Simulation summary

compound & space group & case & functional & result \\
\hline
trigonal MgSr2S3 & P-3m1, No. 164 & - & DFT-LDA & hole mass (harmonic mean over directions) 0.484 m_e \\
monoclinic Cu3AsTe2Se2 & C2, No. 5 & +3% uniaxial strain along [001] & r2SCAN meta-GGA & density of states within about 0.2 eV of the Fermi level 0.306 states/eV per atom; energy relative to the unstrained cell 2.886 meV/atom; uniaxial stress, positive in tension 1.324 GPa \\
rhombohedral PtCo3GeSi3 & R3, No. 146 & - & r2SCAN meta-GGA & density 9.284 g/cm³; mean distance to the nearest neighbour 2.364 Å; lattice constant a 6.395 Å; lattice constant c 8.011 Å; mean distance from the Pt site to its 13 nearest neighbours 2.635 Å \\
orthorhombic BaSe3 & Cmcm, No. 63 & - & r2SCAN meta-GGA & mean electron effective mass 0.27 electron masses \\
tetragonal Pd3Mg2Ca & P4/mmm, No. 123 & - & DFT (PBEsol) & formation energy -0.64 eV per atom \\
Ta2WVC4 & Pmm2 & - & SevenNet-l3i5 (machine-learned potential) & bulk modulus 247 GPa \\
trigonal Al2CF2 & P-3m1, No. 164 & - & DFT-LDA & volume 10.1 Å³ per atom \\
tetragonal Ni2PdHfGe2 & P4mm, No. 99 & +2% biaxial strain in the (001) plane & r2SCAN meta-GGA & strain normal to the (001) plane -2.373 % \\